{"formula": "WSnTiO6", "sg": "Pna2_1", "xc": "r²SCANh", "calculated energy band gap [eV]": 2.74}
{"formula": "Np3La2O8Se", "sg": "P-3m1", "xc": "r²SCAN+U", "highest Γ-point phonon frequency without LO–TO splitting [1/cm]": 563, "relative contribution of the strongest band to the total infrared intensity [%]": 51, "integrated intensity of the strongest infrared band [km/mol per formula unit]": 6505, "volume-normalized sum of all IR mode intensities [km/mol per Å³]": 57.53, "ν (strongest IR line) [1/cm]": 281}
{"formula": "(110) CuPt7 surface", "sg": "Fm-3m", "xc": "r2SCAN", "electron work function [eV]": 5.26}
{"formula": "Zr2YN3", "sg": "P-3m1", "case": "spin-orbit: if heavy", "xc": "isotropic Eliashberg theory in r²SCAN", "superconducting Tc within the isotropic approximation to Eliashberg theory [K]": 6.2}
{"formula": "Gd2SrO4", "sg": "Pnma", "xc": "HSE06", "remark": "without spin-orbit coupling", "assured DOS mass md* for electrons from HSE06 [mₑ]": 0.88, "min[E_CB2(k) − E_CB1(k)] for k near the CBM (HSE06, up to 5 eV) [eV]": 0.36}
{"formula": "WMg2BaN4", "sg": "P3_121", "xc": "DD-RSH-CAM with spin-orbit coupling", "calculated lowest direct band-to-band transition energy minus band gap in DD-RSH-CAM [eV]": 0.17}
{"formula": "BiSbS3", "sg": "C2/m", "xc": "r²SCAN+D4", "net magnetic moment μ [μ_B/atom]": 0.00}
{"formula": "KMg2ScS4", "sg": "P-3m1", "xc": "r2SCAN", "crystal density [g cm⁻³]": 2.36, "decomposition energy ΔEd (compound minus competing phases) [meV/atom]": 43, "E_coh per atom [eV atom⁻¹]": 4.32}
{"formula": "Th2BiLaO4", "sg": "P4/mmm", "case": "temperature: 300", "xc": "r2SCAN", "κL along the highest-κ direction at 300 K (r2SCAN, BTE) [W/mK]": 8.28, "directionally averaged lattice thermal conductivity κl at 300 K for a monoisotopic composition (Peierls–Boltzmann equation, r2SCAN) [W/mK]": 6.58, "fractional four-phonon contribution to the inverse lifetime of heat-carrying phonons at 300 K from Boltzmann transport theory at the r2SCAN level [%]": 7.9, "cutoff MFP giving half of the total lattice thermal conductivity at 300 K by the BTE with the r2SCAN meta-GGA [nm]": 18.4, "κL along a at 300 K (BTE, r2SCAN) [W/mK]": 8.28, "b-axis lattice thermal conductivity at 300 K from the Boltzmann transport equation with r2SCAN [W/mK]": 8.28}
{"formula": "SnBaGeSbAs", "sg": "P4_2", "case": "temperature: 300, bands: hse06, doping: 19", "xc": "Boltzmann transport at a constant relaxation time (r²SCAN's bands fitted to HSE06's, with spin-orbit coupling)", "thermoelectric power from the band structure alone for 10¹⁹ electrons/cm³ at 300 K [μV K⁻¹]": -279, "electron conductivity effective mass at 300 K and a carrier concentration of 10¹⁹ cm⁻³ [mₑ]": 0.31, "n-type complexity factor Nv*K* at 300 K and n = 10¹⁹ cm⁻³": 4.7, "(S²σ)_max for electron doping (CRTA, τ = 10 fs, T = 300 K) [μW/(cm K²)]": 12.4, "n-type PF_max (best axis, 300 K, τ = 10 fs) [μW/(cm K²)]": 17.4, "thermoelectric power factor (PF) anisotropy ratio, best/worst axis, with electron doping optimized for the best axis (T = 300 K)": 7.1}
{"formula": "yttrium monoaluminate (YAlO3)", "sg": "Pnma", "case": "temperature: 300, grain: 20", "xc": "Boltzmann equation in PET-MAD, on a structure that the potential relaxed and DFT didn't", "average lattice thermal conductivity at 300 K for a grain size of 20 nm (BTE, machine-learning potential) [W/mK]": 4.29}
{"formula": "Cu2AgLiO4", "sg": "C2/m", "xc": "r²SCAN+U", "V/N [Å3/atom]": 10.6}
{"formula": "Al3Ca2O6", "sg": "P6_3mc", "xc": "HSE06", "calculated energy band gap [eV]": 1.35}
{"formula": "Ga2Mg3Te4", "sg": "I4_1/amd", "xc": "r²SCAN+rVV10", "crystal density [g cm⁻³]": 4.22, "decomposition energy ΔEd (compound minus competing phases) [meV/atom]": 30, "E_coh per atom [eV atom⁻¹]": 3.14}
{"formula": "GeSbTe3", "sg": "R-3", "case": "temperature: 600, bands: hse06, carriers: holes, doping: 19", "xc": "strained cells' levels (r²SCAN, without spin-orbit coupling)", "DP constant for holes [eV]": 3.3}
{"formula": "PtGeSe", "sg": "Pca2_1", "xc": "HSE06", "calculated smallest valence-to-conduction band separation at the same k-point [eV]": 1.54, "crystal density [g cm⁻³]": 10.48, "decomposition energy ΔEd (compound minus competing phases) [meV/atom]": -172, "observed": "density = 10.57 g/cm³ (X-ray density)"}